DFT results

Dissolved Cu in AuAl2 (Fm-3m) (rich limits set by the pure elements or spontaneous vacancies, ignoring other compounds) was studied in PBEsol on r2SCAN geometries (remark: the same calculation in r2SCAN missed its lab check; this route is in doubt), where its equilibrium activation energy Q for diffusion via Al vacancies in the Au-rich limit, measured from its lowest-energy site equals 2.15 eV and its equilibrium activation energy for diffusion by the Al vacancy mechanism, relative to its most stable site (Al-rich limit) equals 4.28 eV.
The reaction Al(acnac)2* + F* + Hacnac(g) → Al(acnac)3* + HF(g) (acnac = 4-iminopent-2-en-2-olate) at a top Al atom (originally bonded to 5 F) on 5-coordinate surface site on α-AlF3(01-12) (A = 1.92 nm² per surface cell) was studied in r2SCAN+rVV10 (remark: not checked against measurements; a state may be metastable), where its ligand-uptake reaction energy equals 1.41 eV.
The band of the Si-O stretch of OH bonded to Si (the lower in wavenumber of 2 such; one mode per cell) at the reacting site after the step O-H* + SiMe2(NMe2)2 → O-SiMe(NMe2)2* + CH4 on α-cristobalite SiO2(101) with 4.9 single silanols per nm² (1.6 nm² cell) was studied in r2SCAN+rVV10 (remark: not checked against measurements; the product may have lower forms), where its infrared intensity per cell for polarization perpendicular to the surface equals 57 km/mol.
Within hybrid DFT (HSE06), interstitial C near the interface of nitrided SiO2 on the polar faces of 4H-SiC (5.6 Å into the amorphous SiO2 from interface 2, the C face, (000-1), of 4H-SiC against nitrided SiO2, bonded to 2 O + 1 Si at charge +2, bonded to 1 O + 2 Si at charge -2) (remark: one site in one model; includes a wider rearrangement of the stack; its rebonding leaves an atom further out short of a bond; involves a charge that breaks a bond of the interface's own; the defect moves or rebonds away from this site; not converged with the cell's size; this method missed its lab check) is found to have a defect level (0/-1) above E_V of 4H-SiC of 2.67 eV, a 0/-1 transition level below the CBM of 4H-SiC of 0.46 eV, a defect level (0/-1) above E_V of a-SiO2 of 4.99 eV, an energy from the 0/-1 transition level up to the amorphous SiO2 CBM of 2.48 eV, a defect level (-1/-2) above E_V of 4H-SiC of 2.87 eV and a -1/-2 transition level below the CBM of 4H-SiC of 0.27 eV.
An In atom (neighbours O at 2.07, 2.13, 2.21, 2.23, 2.27 and 2.30 Å; nearest metal Ga at 3.02 Å; 4.58 Å from the defect) at an O vacancy with one H 3.1 Å away (charge 0; as H on metal; the missing O was bonded to 1 In and 2 Ga; the metals nearest to the vacant site are Ga at 1.9 Å, Ga at 2.2 Å, In at 2.2 Å, Ga at 2.6 Å and Ga at 3.5 Å) in non-crystalline In-Ga oxide of metal composition In:Ga = 1:1 was studied in LAK on r2SCAN geometries (remark: not checked against measurements; a learned potential made the glass; it may ionize in a larger cell; the isotropic part lacks core polarization; this form is never the stable one in HSE06), where its isotropic ¹¹⁵In HFCC equals 106 MHz, its ¹¹⁵In hyperfine coupling tensor principal component (smallest in magnitude) equals 104 MHz, its principal ¹¹⁵In hyperfine coupling constant of intermediate magnitude equals 104 MHz and its A_max(¹¹⁵In) (hyperfine principal value of largest magnitude) equals 109 MHz.
Within r2SCAN+rVV10, wurtzite GaN with Be on 25% of the cation sites and Si on 25% of the cation sites (stress-free, one quasi-random Ga24Be12Si12N48 cell, lowest unconstrained path found for polarization reversal in 48 formula units) (remark: not checked against measurements) is found to have a barrier height for polarization switching of 96.1 meV per formula unit.
Within HSE06-D3//r2SCAN+rVV10, Ta(NMe2)5 adsorbed on fluorinated rutile TiO2(110), with 5.2 terminal F and 5.2 bridging F per nm² (non-dissociative adsorption, θ = 0.87 nm⁻²) (remark: not checked against measurements; its spin isn't that in which it was relaxed; the gap nearly closes, so it's sensitive to the cell and method; depends on the slab's thickness; the surface is metastable, as it has a lower form; at best metastable, as a reacted form is lower in r2SCAN+rVV10) is found to have an energy of adsorption, negative when adsorption is favorable of -1.41 eV.
Within ωB97M-V/SMD//B3LYP-D4, aqueous-phase scission of the germanium–oxygen bond in Ge(SiH3)3-OH (a molecular model for SiGe) by H3PO4 (3 additional explicit water molecules, 1 M etchant, direct pathway without adduct formation) (remark: this method missed its lab check; the change with temperature is unreliable) is found to have a largest free energy barrier at 80 °C measured from the reactants or any preceding minimum of 62.1 kJ mol⁻¹, a log10 k (Eyring, per bond, k in s⁻¹, 80 °C, 1 M etchant) of 3.7, a largest free energy barrier at 160 °C measured from the reactants or any preceding minimum of 79.3 kJ mol⁻¹ and a log10 k (Eyring, per bond, k in s⁻¹, 160 °C, 1 M etchant) of 3.4.
Within ωB97M-V/SMD//B3LYP-D4, the reaction of the F⁻ anion with YCl2(H2O)–OY(OH)2(H2O) (model compound for Y2O3) that cleaves the Y–O linkage in water (with 3 extra explicit water molecules and 1 M etchant, route where the new group first attaches to the metal) (remark: this method missed its lab check; includes the metal's uptake of water; the metal may hold too few waters; forms with a further bridge, which can be much lower, were left out) is found to have a relative free energy of the pre-cleavage intermediate carrying a new non-aqua ligand on the metal (25 °C, sum of isolated reactants set to zero) of -119.8 kJ mol⁻¹, a Gibbs energy of the Y–O cleavage/H-transfer transition state TS2 at 25 °C relative to the reactants at infinite separation of -65.8 kJ mol⁻¹ and a free energy of the product complex with respect to the isolated reactants at 25 °C of -77.3 kJ mol⁻¹.
Within ωB97M-V/SMD//B3LYP-D4, the aqueous cleavage of the B-N bond of B(NH2)2-NHB(NH2)2 (a cluster model of boron nitride) by HF2⁻ (3 further explicit waters, etchant at 1 mol/L, associative path) (remark: this method missed its lab check; the change with temperature is unreliable) is found to have a largest free energy barrier at 80 °C measured from the reactants or any preceding minimum of 69.6 kJ mol⁻¹ and a log10 k (Eyring, per bond, k in s⁻¹, 80 °C, 1 M etchant) of 2.6.
The reaction Ge-S + HCl → Ge-Cl + H-S of one molecule with one Ge-S bond in GeS2 (amorphous) (a single 2.14 Å bond, picked for its low product energy, between the attacked Ge (bound to 3 S) and the leaving S (bound to 2 Ge, bond angle 104°)) was studied in r2SCAN+rVV10 (remark: this method missed its lab check on reaction energies; a learned potential made the glass; the molecule splits at another bond first; the attacked bond doesn't fully break), where its Δ_rG at 25 °C and gas partial pressures of 1 bar each equals -0.37 eV, its Δ_rG at 400 °C and gas partial pressures of 1 bar each equals 0.21 eV and its Δ_rG at 900 °C and gas partial pressures of 1 bar each equals 0.95 eV.
The reaction N2H4(g) → N2H3* + H* (dissociative adsorption; N2H3 goes to the In rest atom and H to the In adatom) at an adatom and the nearest rest atom (bare In and bare In) on clean InN(0001)-2×2 with In adatoms (1.30 nm² cell) was studied in transition-state theory on HSE06-D3(BJ)//r2SCAN+rVV10 (remark: r2SCAN+rVV10 missed its lab check on barriers; a structure isn't fully relaxed; its electronic state is in doubt; the surface has already gained unpaired spins), where its log10 k (s⁻¹) for barrier crossing from the adsorbed state, 400 °C equals 3.6, its log10 k (s⁻¹) for barrier crossing from the adsorbed state, 550 °C equals 5.4 and its log10 k (s⁻¹) for barrier crossing from the adsorbed state, 700 °C equals 6.6.
An O atom (bonded to 3 In and 1 Zn; 2.72 Å from the defect) at an O vacancy holding one H (charge +1; as H on metal; the missing O was bonded to 2 In and 2 Zn; nearest metals Zn at 1.8 Å, Zn at 2.0 Å, In at 2.1 Å, In at 3.0 Å and In at 3.7 Å) in non-crystalline In-Zn oxide of metal composition In:Zn = 2:1 was studied in HSE06 on r2SCAN geometries (remark: such values missed their lab check; a learned potential made the glass; includes a lasting rearrangement of the glass), where its ¹⁷O quadrupole coupling C_Q (eQV_zz/h) equals 3.06 MHz.
The (S_As–H_i) defect complex in CuAu-I ordered In0.5Ga0.5As (P-4m2, #115) (In and Ga in alternate (001) planes (the real alloy is mostly random), charge 0, Cs symmetry, atom: the defect's H, with 1 Ga as neighbours) was studied in DFT (r2SCAN), where its on-site IFC along the stiffest principal axis (rest of the lattice fixed) equals 10.6 eV/Å², its self-force constant along the middle principal axis with the rest of the lattice frozen equals 2.28 eV/Å², its self-force constant along the softest principal axis with the rest of the lattice frozen equals 1.79 eV/Å² and its decrease in harmonic zero-point energy on replacing hydrogen with deuterium equals 57 meV.
An O atom (bonded to 4 In; 3.08 Å from the defect) at an O vacancy holding one H (charge +1; as H on metal; the missing O was bonded to 4 In; nearest metals In at 1.9 Å, In at 2.2 Å, In at 2.2 Å, In at 2.7 Å and In at 3.4 Å) in amorphous In2O3 was studied in HSE06 on r2SCAN geometries (remark: such values missed their lab check; a learned potential made the glass), where its ¹⁷O quadrupole coupling C_Q (eQV_zz/h) equals 3.03 MHz.
An In atom (bonded to 5 O at 2.02 to 2.20 Å) in amorphous mixed oxide of indium, gallium and zinc in the atomic proportions 2:3:1 (undefected host, quenched structure no. 4) was studied in DFT (r2SCAN) (remark: such values missed their lab check, which had only other elements; a learned potential made the glass; the sign means little, as η is near 1), where its nuclear quadrupole interaction constant C_Q(¹¹⁵In) equals -177 MHz and its quadrupolar asymmetry parameter η_Q equals 0.99.
Within DFT (r2SCAN), In substituting for Ga at the P core of a 30° Shockley partial in GaP (F-43m, #216) (Burgers vector 1/6⟨112⟩, line along ⟨110⟩, glide plane (111), core structure: glide set, with its core atoms paired along the line, one defect per 15.4 Å of line) (remark: this method missed its lab check in Si) is found to have a defect–dislocation binding energy at E_F = E_V + 0.29 eV, positive for attraction of 0.26 eV and a defect–dislocation binding energy at E_F = E_V + 1 eV, positive for attraction of 0.28 eV.
the aqueous cleavage of the Ga-O bond of Ga(OH)F(H2O)-OGa(OH)2(H2O) (a cluster model of Ga2O3) by H3PO4 (3 further explicit waters, etchant at 1 mol/L, a path on which the metal first binds the new group) was studied in ωB97M-V/SMD//B3LYP-D4 (remark: this method missed its lab check; the change with temperature is unreliable; the metal has fewer neighbors than in many solids, so may react far more easily than its film; the metal may hold too few waters; ωB97M-V's barriers on metals are below measured ones; forms with a further bridge, which can be much lower, were left out), where its largest free energy barrier at 80 °C measured from the reactants or any preceding minimum equals 57.9 kJ mol⁻¹, its log10 k (Eyring, per bond, k in s⁻¹, 80 °C, 1 M etchant) equals 4.3, its largest free energy barrier at 160 °C measured from the reactants or any preceding minimum equals 58.8 kJ mol⁻¹ and its log10 k (Eyring, per bond, k in s⁻¹, 160 °C, 1 M etchant) equals 5.9.
Within B3LYP-D4/C-PCM with no outer waters, aqueous [Mn(C2H7NO)2(H2O)2]²⁺ (distorted octahedral, sextet, ligand bound by 2 alcohol OH and 2 amine N, protonated at coordinated alcohol O ×2; ligand, in any protonation state: ethanolamine) is found to have a maximum harmonic frequency ω_max of 3830 1/cm.
One impact of a neutral 25 eV H atom on adsorbate-free MgO(100) (incident along the normal, aimed at a point 0.1 Å from the highest Mg atom, on a line that passes 0.10 Å from Mg at the top and 0.09 Å from O 2.1 Å below the top, slab at 0 K, depths below the host's highest atom, negative above it) was studied in r2SCAN molecular dynamics (remark: the pseudopotentials make the closest collision's repulsion too high; one trajectory, not a mean), where its distance between the projectile and the closest atom at time 0.1 fs equals 3.35 Å, its distance between the projectile and the closest atom at time 1 fs equals 2.72 Å, its distance between the projectile and the closest atom at time 1.9 fs equals 2.09 Å, its distance between the projectile and the closest atom at time 2.9 fs equals 1.47 Å, its distance between the projectile and the closest atom at time 3.9 fs equals 0.85 Å and its distance between the projectile and the closest atom at time 4.4 fs equals 0.68 Å.
An O atom (bonded to 1 In and 2 Zn; to 2 In and 2 Zn without the defect; 2.56 Å from the defect) at an O vacancy with two H 4.1 and 4.2 Å away (charge 0; as two H on metals; the missing O was bonded to 4 In; the metals nearest to the vacant site are In at 2.3 Å, In at 2.6 Å, In at 2.6 Å, In at 2.8 Å and Zn at 3.0 Å) in amorphous In-Zn oxide (In:Zn = 1:2) was studied in DFT (r2SCAN) (remark: such values missed their lab check; a learned potential made the glass), where its ¹⁷O quadrupole coupling C_Q (eQV_zz/h) equals 4.44 MHz and its quadrupolar asymmetry parameter η_Q equals 0.85.
the first transition state in the aqueous cleavage of the Si-C bond of Si(OSiH3)(OH)2-CH3 (a cluster model of a low-k organosilicate) by two HF (3 further explicit waters, etchant at 1 mol/L, its parts already together, associative path; at this point: Si-F forms and 2 H transfers) was studied in ωB97M-V/SMD//B3LYP-D4, where its Wiberg index of the scissile Si–C bond to the leaving group equals 0.80, its intrinsic atomic orbital partial charge on the central silicon atom equals 1.80 e, its intrinsic atomic orbital (IAO) charge of the departing carbon equals -0.92 e and its Si-F WBO (bond being formed) equals 0.23.
Within DFT (PBEsol), Cu diffusion along the coincidence interface of Ru(0001) with Ti(0001) (commensurate 16:13 supercell, rotated 13.9°, with Ti strained 2.2%/2.2%) (remark: the same calculation in r2SCAN missed its lab check; an idealized interface) is found to have an energy penalty for substitutional occupancy by Cu relative to its most stable state there of 0.00 eV.
Within RPBE, Al3Sc (Pm-3m, #221) (L1₂, (111) plane, [-1-12] shear direction, other stresses zero) (remark: the same calculation in r2SCAN missed its lab check; in r2SCAN an instability sets in before the peak) is found to have an ideal shear strength (first maximum of the true stress) of 10.6 GPa.